When Sr3AsBr3 (Pm-3m) is calculated with DD-r2SCANH, the computed lowest direct band-gap energy E$_{dir}$ is 2.929 eV. We ran AM05 on CdMgSSe$_{2}$Sn (Cm) (remark: doubtful: it includes the strain energy of another functional's geometry) and found that its alloy formation enthalpy from the P3m1 parent compounds MgCdSnS$_{3}$ and MgCdSnSe$_{3}$ is 5.249 meV per atom. When Ge$_{3}$Pb$_{4}$Si$_{3}$ (Imm2) (lattice fixed to that of Sn$_{4}$Ge$_{3}$Si$_{3}$) is calculated with r²SCAN, the density of states N(E) averaged over approximately E$_{F}$ ± 0.2 eV is 0.128 states/eV per atom. We ran PBEsol on Cd$_{3}$O$_{4}$Zn (Pm) and found that its lowest zone-center optical phonon frequency (negative if imaginary) is 46.65 cm^-1. When Ru$_{6}$Si$_{4}$Zr (P-6m2) is calculated with r²SCAN, the density of states N(E) averaged over approximately E$_{F}$ ± 0.4 eV is 0.789 states/eV per atom. We ran r2SCAN+D3(BJ) on HSe$_{2}$Y (P2$_{1}$/m) and found that its hole effective mass (harmonic mean over directions) is 0.621 m_e. When La$_{4}$O (Pm-3m) is calculated with optB88-vdW, the formation energy is -1.25 eV atom⁻¹. We ran r²SCAN on Cd2SeS (Cmmm) and found that its V/N is 28.4 Å3/atom. When YCrF6 (R-3) (on the lattice of BiCrF6) is calculated with r²SCAN (remark: without LO-TO splitting), the maximum zone-center phonon frequency (no LO-TO splitting) is 611 cm^-1. We ran PBEsol on GaGeInTe$_{3}$ (P3m1) and found that its formation energy is -0.18 eV atom⁻¹. We ran LDA on GaSe (Pnnm) (remark: doubtful: it includes the strain energy of another functional's geometry) and found that its formation energy is -0.43 eV atom⁻¹. Experiment gives GaSe (phase not stated) a formation enthalpy of -146.4 kJ/mol (298 K). When Au$_{2}$SbSn (R-3m) (under biaxial strain of +1.5% in the (11-20) plane) is calculated with optB88-vdW, the V/N is 25.0 Å3/atom. When P$_{2}$RhRuSr (I-4m2) is calculated with HSE03, the V/N is 18.3 Å3/atom. When BNi$_{2}$ (I4/mcm) (uniaxial [001] strain of -1.2%) is calculated with HSE06, the density of states N(E) averaged over approximately E$_{F}$ ± 0.2 eV is 0.383 states/eV per atom, the strain energy is 1.240 meV per atom and the stress along the uniaxial loading direction (positive for tension) is -3.405 GPa. When NbPt$_{2}$TaZn$_{8}$ (C2/m) is calculated with r2SCAN+SOC, the density of states N(E) averaged over approximately E$_{F}$ ± 0.4 eV is 0.530 states/eV per atom. When Ga$_{2}$NTi$_{6}$ (P-3m1) is calculated with r²SCAN, the V/N is 14.7 Å3/atom. We ran SevenNet-l3i5 (machine-learned potential) on LaSrPdAg (Amm2) and found that its lowest zone-center optical phonon frequency (negative if imaginary) is 66.01 cm^-1. We ran PBEsol on AuClRb$_{2}$ (R-3m) and found that its elastic constant C$_{13}$ is 11.32 GPa, its elastic constant C$_{33}$ is 20.48 GPa, its elastic constant C$_{44}$ is 10.81 GPa, its Poisson's ratio ν$_{H}$ in the Hill approximation is 0.296, its v$_{L}$ (polycrystal) is 2.232 km s⁻¹ and its transverse wave speed c$_{T}$ in a polycrystalline solid is 1.202 km s⁻¹. We ran r²SCAN on AuLi (Pmma) and found that its formation energy is -0.54 eV atom⁻¹. We ran HSE06 on AgBO$_{2}$ (C2/c) (remark: doubtful: it includes the strain energy of another functional's geometry) and found that its formation energy is -1.60 eV atom⁻¹. When RbAsTe2 (R3m) is calculated with LDA, the formation energy is -0.41 eV atom⁻¹. When CGaW$_{2}$ (P6$_{3}$/mmc) (pressurized to 3 GPa) is calculated with PBEsol, the V/N is 12.9 Å3/atom. We ran PET-OMAD-S+D3(BJ) (machine-learned potential) on Al$_{2}$GaN$_{4}$Sc (R3m) and found that its elastic constant C$_{44}$ is 40.65 GPa and its Poisson's ratio ν$_{H}$ in the Hill approximation is 0.328. When SrCa2Au3 (P4/mmm) is calculated with HSE06, the computed E$_{gap}$ is 0.00 eV.